## a-In–Ga–Zn–O with cation ratio In:Ga:Zn = 1:4:1, O atom (bonded to 1 In, 2 Ga and 1 Zn; 3.85 Å from the defect) at interstitial H (charge +1; as a hydroxyl; nearest metals Ga at 2.4 Å, Ga at 2.4 Å, Ga at 2.7 Å, In at 3.1 Å and Ga at 3.1 Å)
DFT (r2SCAN) results
remark: such values missed their lab check; a learned potential made the glass
¹⁷O C_Q: 1.94 MHz
EFG tensor asymmetry: 0.59

## amorphous In-Ga-Zn oxide (In:Ga:Zn = 2:1:3), O atom (bonded to 3 In and 1 Zn; 3.26 Å from the defect) at an O vacancy holding one H (charge +1; as H on metal; the missing O was bonded to 2 In and 1 Ga; nearest metals In at 2.1 Å, In at 2.3 Å, Ga at 2.7 Å, Zn at 3.0 Å and Ga at 3.2 Å)
DFT (r2SCAN) results
remark: such values missed their lab check; a learned potential made the glass; includes a lasting rearrangement of the glass
¹⁷O C_Q: -3.27 MHz
EFG tensor asymmetry: 0.28

## amorphous indium zinc oxide with an atomic In:Zn ratio of 1:3, O atom (bonded to 1 In and 3 Zn; 2.95 Å from the defect) at interstitial H (charge -1; as H on metal; nearest metals Zn at 1.6 Å, Zn at 1.7 Å, Zn at 2.7 Å, In at 2.9 Å and Zn at 3.2 Å)
LAK on r2SCAN geometries results
remark: such values missed their lab check; a learned potential made the glass; usually not the lowest form at this charge; includes a lasting rearrangement of the glass; the sign means little, as η is near 1
¹⁷O C_Q: 1.63 MHz

## a-In–Ga–Zn–O with cation ratio In:Ga:Zn = 1:2:1, O atom (bonded to 1 In and 2 Ga at 1.85 to 2.16 Å), defect-free, quenched sample 7
r2SCAN with semicore states results
remark: such values missed their lab check; a learned potential made the glass
¹⁷O C_Q: 5.76 MHz

## Ga2O3 with an amorphous structure, O atom (bonded to 3 Ga; 3.26 Å from the defect) at interstitial H (charge -1; as H on metal; nearest metals Ga at 1.5 Å, Ga at 2.6 Å, Ga at 2.6 Å, Ga at 2.7 Å and Ga at 3.4 Å)
DFT (r2SCAN) results
remark: such values missed their lab check; a learned potential made the glass; usually not the lowest form at this charge
¹⁷O C_Q: 5.13 MHz
EFG tensor asymmetry: 0.14

## amorphous Ga-Zn oxide (Ga:Zn = 1:5), O atom (bonded to 4 Zn; 2.97 Å from the defect) (the higher in coupling of 2 such) at an O vacancy with one H 2.3 Å away (charge -1; as H on metal; the missing O was bonded to 1 Ga and 3 Zn; the metals nearest to the vacant site are Zn at 1.3 Å, Ga at 1.5 Å, Zn at 2.0 Å, Zn at 2.4 Å and Zn at 3.5 Å)
LAK on r2SCAN geometries results
remark: such values missed their lab check; a learned potential made the glass; metals trap two of the electrons, and in HSE06 such forms are almost never as stable as charge +1
¹⁷O C_Q: 3.38 MHz

## amorphous indium zinc oxide with an atomic In:Zn ratio of 1:1, O atom (bonded to 2 In and 2 Zn; 3.36 Å from the defect) at interstitial H (charge -1; as a hydroxyl; nearest metals In at 2.2 Å, Zn at 2.3 Å, Zn at 2.3 Å, Zn at 2.5 Å and Zn at 2.8 Å)
LAK on r2SCAN geometries results
remark: such values missed their lab check; a learned potential made the glass; it may ionize in a larger cell; metals trap two of the electrons, and in HSE06 such forms are almost never as stable as charge +1
¹⁷O C_Q: 4.20 MHz

## a-In–Ga–Zn–O with cation ratio In:Ga:Zn = 10:1:1, O atom (bonded to 2 In, 1 Ga and 1 Zn; 3.49 Å from the defect) at an O vacancy holding one H (charge +1; as H on metal; the missing O was bonded to 2 In and 1 Ga; nearest metals In at 1.8 Å, In at 2.2 Å, Ga at 2.8 Å, In at 3.2 Å and In at 3.6 Å)
LAK on r2SCAN geometries results
remark: such values missed their lab check; a learned potential made the glass
¹⁷O C_Q: 3.60 MHz

## amorphous indium gallium oxide with an atomic In:Ga ratio of 1:5, O atom (bonded to 3 Ga at 1.85 to 1.90 Å), defect-free, quenched sample 8
LAK on r2SCAN geometries results
remark: such values missed their lab check; a learned potential made the glass
¹⁷O C_Q: 4.99 MHz

## InGaZnO4 with an amorphous structure, O atom (bonded to 2 In and 1 Zn; 2.90 Å from the defect) at an O vacancy holding one H (charge -1; as H on metal; the missing O was bonded to 3 In; nearest metals In at 1.7 Å, In at 1.8 Å, In at 2.2 Å, Zn at 3.1 Å and In at 3.2 Å)
DFT (r2SCAN) results
remark: such values missed their lab check; a learned potential made the glass; it may ionize in a larger cell; metals trap two of the electrons, and in HSE06 such forms are almost never as stable as charge +1
¹⁷O C_Q: 3.66 MHz
EFG tensor asymmetry: 0.09

## amorphous In-Ga-Zn oxide (In:Ga:Zn = 1:3:2), O atom (bonded to 3 Ga; 2.83 Å from the defect) at an O vacancy holding one H (charge -1; as H on metal; the missing O was bonded to 2 Ga and 1 Zn; nearest metals Ga at 1.5 Å, Ga at 1.7 Å, Zn at 2.3 Å, Ga at 3.2 Å and Ga at 3.3 Å)
HSE06 on r2SCAN geometries results
remark: such values missed their lab check; a learned potential made the glass; metals trap two of the electrons, and in HSE06 such forms are almost never as stable as charge +1
¹⁷O C_Q: 5.94 MHz

## amorphous indium gallium oxide with an atomic In:Ga ratio of 1:1, O atom (bonded to 2 In and 1 Ga; 3.28 Å from the defect) at an O vacancy with one H 2.6 Å away (charge -1; as H on metal; the missing O was bonded to 2 In and 1 Ga; the metals nearest to the vacant site are Ga at 1.6 Å, In at 1.9 Å, In at 2.0 Å, Ga at 3.6 Å and In at 3.7 Å)
HSE06 on r2SCAN geometries results
remark: such values missed their lab check; a learned potential made the glass; metals trap two of the electrons, and in HSE06 such forms are almost never as stable as charge +1
¹⁷O C_Q: 4.46 MHz

## amorphous In-Ga-Zn oxide (In:Ga:Zn = 1:3:6), O atom (bonded to 1 Ga and 2 Zn; 2.54 Å from the defect) at an O vacancy holding one H (charge +1; as H on metal; the missing O was bonded to 2 Ga and 1 Zn; nearest metals Ga at 1.8 Å, Ga at 1.8 Å, Zn at 2.6 Å, Zn at 3.2 Å and Ga at 3.4 Å)
DFT (r2SCAN) results
remark: such values missed their lab check; a learned potential made the glass
¹⁷O C_Q: 4.19 MHz
EFG tensor asymmetry: 0.69

## amorphous gallium zinc oxide with an atomic Ga:Zn ratio of 1:1, O atom (bonded to 2 Ga and 2 Zn; to 2 Ga and 1 Zn without the defect; 2.96 Å from the defect) at an O vacancy (charge 0; the missing O was bonded to 2 Ga and 1 Zn; nearest metals Ga at 1.6 Å, Zn at 1.7 Å, Ga at 2.8 Å, Zn at 3.0 Å and Ga at 3.2 Å)
DFT (r2SCAN) results
remark: such values missed their lab check; a learned potential made the glass
¹⁷O C_Q: 5.31 MHz
EFG tensor asymmetry: 0.24

## amorphous indium zinc oxide with an atomic In:Zn ratio of 2:1, O atom (bonded to 3 In; 1.84 Å from the defect) at an O vacancy holding two H (charge +2; as one H on metal and a hydroxyl; the missing O was bonded to 4 In; nearest metals In at 2.1 Å, In at 2.3 Å, In at 2.3 Å, In at 2.7 Å and Zn at 3.7 Å)
HSE06 on r2SCAN geometries results
remark: such values missed their lab check; a learned potential made the glass
¹⁷O C_Q: 4.99 MHz

## a-In–Ga–Zn–O with cation ratio In:Ga:Zn = 5:1:6, O atom (bonded to 3 In and 1 Zn; 3.26 Å from the defect) at an O vacancy holding one H (charge -1; as H on metal; the missing O was bonded to 3 In and 1 Zn; nearest metals Zn at 1.7 Å, In at 1.9 Å, In at 2.7 Å, Zn at 3.1 Å and In at 3.2 Å)
DFT (r2SCAN) results
remark: such values missed their lab check; a learned potential made the glass; metals trap two of the electrons, and in HSE06 such forms are almost never as stable as charge +1
¹⁷O C_Q: -1.73 MHz
EFG tensor asymmetry: 0.87

## a-In–Ga–Zn–O with cation ratio In:Ga:Zn = 3:1:2, O atom (neighbours Ga at 1.86 Å (which has 4 O), In at 2.08 Å (6 O), In at 2.20 Å (6 O); 2.85 Å from the defect) at an O vacancy holding one H (charge -1; as H on metal; the missing O was bonded to 1 In, 1 Ga and 2 Zn; nearest metals Ga at 2.0 Å, Zn at 2.1 Å, Zn at 2.1 Å, In at 2.5 Å and Ga at 3.3 Å)
LAK on r2SCAN geometries results
remark: such values missed their lab check; a learned potential made the glass; it may ionize in a larger cell; metals trap two of the electrons, and in HSE06 such forms are almost never as stable as charge +1
¹⁷O C_Q: -4.15 MHz
EFG tensor asymmetry: 0.64

## a-In–Ga–Zn–O with cation ratio In:Ga:Zn = 2:3:1, O atom (bonded to 3 In and 1 Zn; 2.75 Å from the defect) at an O vacancy holding one H (charge -1; as H on metal; the missing O was bonded to 1 In, 1 Ga and 2 Zn; nearest metals Zn at 1.8 Å, Zn at 1.9 Å, Ga at 2.1 Å, In at 2.4 Å and In at 3.4 Å)
LAK on r2SCAN geometries results
remark: such values missed their lab check; a learned potential made the glass; metals trap two of the electrons, and in HSE06 such forms are almost never as stable as charge +1
¹⁷O C_Q: -1.21 MHz

## amorphous indium zinc oxide with an atomic In:Zn ratio of 5:1, O atom (bonded to 4 In; 3.49 Å from the defect) at an O vacancy (charge 0; the missing O was bonded to 3 In; nearest metals In at 2.3 Å, In at 2.3 Å, In at 2.4 Å, In at 2.8 Å and In at 3.2 Å)
LAK on r2SCAN geometries results
remark: such values missed their lab check; a learned potential made the glass
¹⁷O C_Q: 1.67 MHz

## a-In–Ga–Zn–O with cation ratio In:Ga:Zn = 2:1:2, O atom (bonded to 2 In, 1 Ga and 1 Zn; 2.85 Å from the defect) at an O vacancy with one H 2.3 Å away (charge -1; as H on metal; the missing O was bonded to 2 In and 1 Zn; the metals nearest to the vacant site are In at 1.6 Å, In at 1.8 Å, Zn at 2.3 Å, Zn at 2.8 Å and Zn at 3.3 Å)
LAK on r2SCAN geometries results
remark: such values missed their lab check; a learned potential made the glass; metals trap two of the electrons, and in HSE06 such forms are almost never as stable as charge +1
¹⁷O C_Q: 2.25 MHz

## a-In–Ga–Zn–O with cation ratio In:Ga:Zn = 3:1:1, O atom (bonded to 1 In and 2 Ga at 1.82 to 2.08 Å), defect-free, quenched sample 8
LAK on r2SCAN geometries results
remark: such values missed their lab check; a learned potential made the glass
¹⁷O C_Q: 5.43 MHz

## In2O3 with an amorphous structure, O atom (bonded to 3 In; 3.96 Å from the defect) at interstitial H (charge +1; as a hydroxyl; nearest metals In at 2.6 Å, In at 2.6 Å, In at 2.6 Å, In at 2.7 Å and In at 2.8 Å)
DFT (r2SCAN) results
remark: such values missed their lab check; a learned potential made the glass
¹⁷O C_Q: 5.27 MHz
EFG tensor asymmetry: 0.61

## amorphous indium gallium oxide with an atomic In:Ga ratio of 2:1, O atom (bonded to 3 In and 1 Ga; 3.55 Å from the defect) at interstitial H (charge -1; as a hydroxyl; nearest metals In at 2.4 Å, In at 2.5 Å, In at 2.5 Å, In at 2.9 Å and Ga at 3.2 Å)
HSE06 on r2SCAN geometries results
remark: such values missed their lab check; a learned potential made the glass; it may ionize in a larger cell; metals trap two of the electrons, and in HSE06 such forms are almost never as stable as charge +1; includes a lasting rearrangement of the glass
¹⁷O C_Q: 3.07 MHz

## amorphous gallium zinc oxide with an atomic Ga:Zn ratio of 1:2, O atom (bonded to 2 Ga and 1 Zn; 3.76 Å from the defect) at interstitial H (charge -1; as a hydroxyl; nearest metals Ga at 2.3 Å, Ga at 2.5 Å, Ga at 2.5 Å, Zn at 3.0 Å and Zn at 3.5 Å)
HSE06 on r2SCAN geometries results
remark: such values missed their lab check; a learned potential made the glass; metals trap two of the electrons, and in HSE06 such forms are almost never as stable as charge +1
¹⁷O C_Q: 5.20 MHz

## amorphous In-Ga-Zn oxide (In:Ga:Zn = 5:1:3), O atom (bonded to 1 In and 3 Zn; 2.42 Å from the defect) at an O vacancy holding two H (charge 0; as two H on metals; the missing O was bonded to 2 In, 1 Ga and 1 Zn; nearest metals Zn at 2.1 Å, Ga at 2.1 Å, In at 2.2 Å, In at 2.3 Å and In at 3.4 Å)
DFT (r2SCAN) results
remark: such values missed their lab check; a learned potential made the glass
¹⁷O C_Q: -1.61 MHz
EFG tensor asymmetry: 0.53

## amorphous indium gallium oxide with an atomic In:Ga ratio of 1:2, O atom (bonded to 3 Ga at 1.88 to 1.92 Å), defect-free, quenched sample 4
r2SCAN with semicore states results
remark: such values missed their lab check; a learned potential made the glass
¹⁷O C_Q: 5.03 MHz

## amorphous In-Ga-Zn oxide (In:Ga:Zn = 2:1:1), O atom (bonded to 2 In and 1 Zn; 3.95 Å from the defect) at an O vacancy with one H 3.7 Å away (charge -1; as H on metal; the missing O was bonded to 1 In, 1 Ga and 1 Zn; the metals nearest to the vacant site are In at 2.2 Å, In at 2.6 Å, Ga at 3.3 Å, Zn at 3.6 Å and Ga at 3.8 Å)
HSE06 on r2SCAN geometries results
remark: such values missed their lab check; a learned potential made the glass; it may ionize in a larger cell; metals trap two of the electrons, and in HSE06 such forms are almost never as stable as charge +1; includes a lasting rearrangement of the glass
¹⁷O C_Q: 5.17 MHz

## amorphous gallium zinc oxide with an atomic Ga:Zn ratio of 5:1, O atom (bonded to 3 Ga; 2.96 Å from the defect) at an O vacancy with one H 2.9 Å away (charge -1; as H on metal; the missing O was bonded to 3 Ga; the metals nearest to the vacant site are Ga at 1.6 Å, Ga at 1.6 Å, Ga at 2.1 Å, Ga at 3.4 Å and Ga at 3.4 Å)
HSE06 on r2SCAN geometries results
remark: such values missed their lab check; a learned potential made the glass; metals trap two of the electrons
¹⁷O C_Q: 5.89 MHz

## amorphous indium zinc oxide with an atomic In:Zn ratio of 1:2, O atom (bonded to 1 In and 3 Zn; 3.40 Å from the defect) at an O vacancy (charge +2; the missing O was bonded to 2 In and 2 Zn; nearest metals Zn at 2.2 Å, Zn at 2.7 Å, In at 2.8 Å, In at 3.0 Å and Zn at 3.1 Å)
DFT (r2SCAN) results
remark: such values missed their lab check; a learned potential made the glass
¹⁷O C_Q: -3.00 MHz
EFG tensor asymmetry: 0.38

## a-In–Ga–Zn–O with cation ratio In:Ga:Zn = 4:1:1, O atom (neighbours Zn at 1.96 Å (which has 4 O), In at 2.11 Å (5 O), In at 2.15 Å (4 O), In at 2.40 Å (5 O); 2.64 Å from the defect) at an O vacancy holding two H (charge 0; as two H on metals; the missing O was bonded to 3 In and 1 Zn; nearest metals In at 2.2 Å, Zn at 2.2 Å, In at 2.3 Å, In at 2.5 Å and Ga at 3.2 Å)
DFT (r2SCAN) results
remark: such values missed their lab check; a learned potential made the glass
¹⁷O C_Q: 2.57 MHz
EFG tensor asymmetry: 0.60

## amorphous In-Ga-Zn oxide (In:Ga:Zn = 3:2:1), O atom (bonded to 2 In and 1 Ga; 3.43 Å from the defect) at an O vacancy holding one H (charge -1; as H on metal; the missing O was bonded to 2 In and 1 Ga; nearest metals Ga at 1.9 Å, In at 2.3 Å, In at 2.3 Å, In at 3.3 Å and In at 3.5 Å)
DFT (r2SCAN) results
remark: such values missed their lab check; a learned potential made the glass; it may ionize in a larger cell; metals trap two of the electrons, and in HSE06 such forms are almost never as stable as charge +1
¹⁷O C_Q: 4.81 MHz
EFG tensor asymmetry: 0.20